Calculated properties

Compound & Space group & Case & Theory & Largest magnetic moment on any atom calculated with r2SCAN+U+V [μ_B] \\
\hline
Mn(IO$_3$)$_2$ & P2$_1$ & - & r2SCAN+U+V (U and V by linear response) & 4.27 \\
MoBr$_2$Cl & Fddd & element: Mo & r2SCAN+U+V (U and V by linear response) & 2.21 \\
tetragonal spinel Mn$_3$O$_4$ & - & element: Mn & r2SCAN+U+V (U and V by linear response) & 4.12 \\
LiNi2F5 & I41/amd & element: Ni & r2SCAN+U+V (U and V by linear response) & 1.76 \\
KOs$_2$O$_5$F & I4$_1$md & element: Os & r2SCAN+U+V (U and V by linear response) & 1.22 \\
FeSc$_2$CrN$_4$ & C2 & element: Fe & r2SCAN+U+V (U and V by linear response) & 3.85 \\
CuMn$_2$F$_6$ & P2 & element: Cu & r2SCAN+U+V (U and V by linear response) & 4.31 \\
Fe$_2$CrBr$_6$ & Pnnm & element: Cr & r2SCAN+U+V (U and V by linear response) & 3.70 \\
RbVF$_3$ & P6$_3$/mmc & element: V & r2SCAN+U+V (U and V by linear response) & 2.28 \\
Cs$_2$KFeF$_6$ double perovskite & - & element: Fe & r2SCAN+U+V (U and V by linear response) & 4.04 \\
Cu$_2$MnTe$_2$ & C2/m & element: Mn & r2SCAN+U+V (U and V by linear response) & 4.51 \\
MnPd$_2$F$_6$ & R3 & element: Pd & r2SCAN+U+V (U and V by linear response) & 4.24 \\
CrOF & Pmn21 & element: Cr & r2SCAN+U+V (U and V by linear response) & 2.39 \\
Co$_2$F$_3$ & R-3c & element: Co & r2SCAN+U+V (U and V by linear response) & 2.31 \\
Tl$_2$NiCoCl$_6$ & P4/mmm & element: Co & r2SCAN+U+V (U and V by linear response) & 2.72 \\
KNiFeF6 & Pmmm & element: Fe & r2SCAN+U+V (U and V by linear response) & 4.07 \\